Simulation summary

the gas-phase dissociative ionization e⁻ + SiMe2(vinyl) → SiMe2⁺ + C2H3 + 2 e⁻ by PBE0-D3(BJ)//ωB97X-D3(BJ) (remark: not checked against measurements) → thermochemical threshold energy at 0 K 10.82 eV
the gas-phase ion-pair formation e⁻ + Te(SiMe3)2 → Te(SiMe3)⁻ + SiMe3⁺ + e⁻ by ωB97M-V//ωB97X-D3(BJ) (remark: not checked against measurements) → thermochemical threshold energy at 0 K 6.90 eV
the gas-phase dissociative ionization e⁻ + AgCl(PMe3) → Ag(PMe3)⁺ + Cl + 2 e⁻ by PBE0-D3(BJ)//ωB97X-D3(BJ) (remark: not checked against measurements) → thermochemical threshold energy at 0 K 9.60 eV
gas-phase dissociative electron attachment e⁻ + SeMeCl → SeMe⁻ + Cl by CCSD(T)//ωB97X-D3(BJ) (remark: not checked against measurements) → thermochemical threshold energy at 0 K 0.86 eV
e + GaCl(NH3) → NH3 + GaCl+ + 2e (dissociative ionization, gas phase) by ωB97M-V//ωB97X-D3(BJ) (remark: not checked against measurements) → thermochemical threshold energy at 0 K 10.30 eV
gas-phase dissociative ionization e⁻ + TaCl4(NMe2) → TaCl4 + NMe2⁺ + 2 e⁻ by B2GP-PLYP-D3(BJ)//ωB97X-D3(BJ) (remark: not checked against measurements; a ground state's spin is unsure; the ion is taken intact, though it has a lower isomer) → thermochemical threshold energy at 0 K 12.27 eV
gas-phase dissociative ionization e⁻ + Si(OMe)3(O2CH) → Si(OMe)3⁺ + O2CH + 2 e⁻ by B2GP-PLYP-D3(BJ)//ωB97X-D3(BJ) (remark: not checked against measurements) → thermochemical threshold energy at 0 K 11.61 eV
gas-phase DEA reaction CF3CHFCHF2 + e⁻ → CHF2CFCF3⁻ + H, parent molecule: 1,1,1,2,3,3-hexafluoropropane by B2GP-PLYP-D3(BJ)//ωB97X-D3(BJ) (remark: not checked against measurements) → thermochemical threshold energy at 0 K 1.95 eV